First-principles data

## (112̄0)-oriented LaYBiTe surface (R3m), 9.0 Å slab
hybrid DFT (HSE06) results
calculated energy gap: 0.00 eV